First-principles data

Task: estimate the transition-state theory with Eckart tunneling on ωB97M-V//ωB97X-D3(BJ) result for the gas-phase formation of Mo(CH2CHCH2)3(SiH3) and SiH3CH2CHCH2 from Mo(CH2CHCH2)4 and Si2H6 by silylation (remark: not checked against measurements; part of the path wasn't followed, so the barrier may be higher).
Answer: log10 of the ratio of reaction rate to collision rate at 100 °C in the high-pressure limit -32.1, log10 of the ratio of reaction rate to collision rate at 200 °C in the high-pressure limit -26.5, log10 of the ratio of reaction rate to collision rate at 300 °C in the high-pressure limit -22.8 and log10 of the ratio of reaction rate to collision rate at 400 °C in the high-pressure limit -20.3

Q: What does transition-state theory with Eckart tunneling on ωB97M-V//ωB97X-D3(BJ) give for the gas-phase proton-transfer reaction ZnH(C2H5) + H2 → ZnH2 + C2H6 (remark: this method missed its lab check on rates)?
A: The log10 of the ratio of reaction rate to collision rate at 100 °C in the high-pressure limit is -25.1, the log10 of the ratio of reaction rate to collision rate at 200 °C in the high-pressure limit is -20.7, the log10 of the ratio of reaction rate to collision rate at 300 °C in the high-pressure limit is -17.6 and the log10 of the ratio of reaction rate to collision rate at 400 °C in the high-pressure limit is -15.5.

Q: What does transition-state theory with Eckart tunneling on ωB97M-V//ωB97X-D3(BJ) give for the gas-phase oxidative addition of H2O to CuI to form CuH(OH)I (remark: this method missed its lab check on rates; part of the path wasn't followed, so the barrier may be higher; needs a change of spin, so may be far slower; may be far slower at low pressure; a path in another spin may be far faster)?
A: The log10 of the reactive fraction of collisions (spin-triplet route, 100 °C, infinite-pressure limit) is -44.6, the log10 of the reactive fraction of collisions (spin-triplet route, 200 °C, infinite-pressure limit) is -35.8, the log10 of the reactive fraction of collisions (spin-triplet route, 300 °C, infinite-pressure limit) is -29.9 and the log10 of the reactive fraction of collisions (spin-triplet route, 400 °C, infinite-pressure limit) is -25.8.

Q: What does transition-state theory with Eckart tunneling on ωB97M-V//ωB97X-D3(BJ) give for the gas-phase proton-transfer reaction Nb(CH3O)5 + N2H4 → Nb(NH2NH)(CH3O)4 + CH3OH (remark: this method missed its lab check on rates)?
A: The log10 of the ratio of reaction rate to collision rate at 100 °C in the high-pressure limit is -8.1, the log10 of the ratio of reaction rate to collision rate at 200 °C in the high-pressure limit is -7.6, the log10 of the ratio of reaction rate to collision rate at 300 °C in the high-pressure limit is -7.3 and the log10 of the ratio of reaction rate to collision rate at 400 °C in the high-pressure limit is -7.0.

Task: estimate the transition-state theory with Eckart tunneling on ωB97M-V//ωB97X-D3(BJ) result for the gas-phase reaction in which HF adds oxidatively to the acetylacetonato complex Rh(acac)(CO) to produce RhH(acac)F(CO) (acac: acetylacetonate) (remark: this method missed its lab check on rates; may be far slower at low pressure).
Answer: log10 of the ratio of reaction rate to collision rate at 100 °C in the high-pressure limit -6.5, log10 of the ratio of reaction rate to collision rate at 200 °C in the high-pressure limit -6.0, log10 of the ratio of reaction rate to collision rate at 300 °C in the high-pressure limit -5.7 and log10 of the ratio of reaction rate to collision rate at 400 °C in the high-pressure limit -5.4